Simulation summary

Compound & Symmetry & Case & Functional & Specific surface energy [J/m^2] \\
\hline
CeNi3 & Pmma, #51 & (001) surface plane, without spin polarization & r2SCAN+rVV10 & 1.7 \\